Simulation summary

Calculations on a surface Mo atom (bonded to O and 10 Mo, and to N of the adsorbate; 1.1 Å below the adsorbate-free surface's top heavy atom; one of 2 alike) beside reacted Zr(NEtMe)4 (split into C9H24N3Zr (on Mo and O) and C3H8N (on Mo)) on 0.5 ML O(3-fold hollow)/Mo(110)-(2×1) (coverage 0.55 per nm²) with r2SCAN ΔSCF on r2SCAN+rVV10 geometries (remark: its lab check passed, but had no case like this; other products may be lower) yield a Mo 3d5/2 core-level binding energy relative to EF (calibrated against one experimental peak) of 227.98 eV, a ΔBE(Mo 3d5/2) vs. the substrate peak of 0.09 eV, a Mo 3d5/2 CLS in the initial-state approximation, relative to the substrate peak of 0.19 eV and a final-state relaxation term in BE(Mo 3d5/2) − BE(substrate Mo 3d5/2) of -0.10 eV.
With r2SCAN ΔSCF, we obtain for a Mo atom (bonded to 1 O at 2.19 Å, 9 Mo at 2.61 to 3.12 Å and 1 Y at 3.46 Å; bonded to the added Y; in the electrode's outer plane) at Y on Al's site (2.4 Å into the amorphous Al2O3 from the electrode's outer plane) in a stack of sandwich of non-crystalline Al2O3 between molybdenum (110) slabs enriched in oxygen by 6.2 atoms per nm² (remark: atoms' shifts narrowly missed their lab check; one small model of the interface; the stack has a lower, rebuilt form) a Fermi-level-referenced Mo 3d5/2 binding energy (calibrated with one measured line) of 228.08 eV and a shift in the molybdenum 3d binding energy from its average in the interior of the electrode in the structure without the defect of 0.02 eV.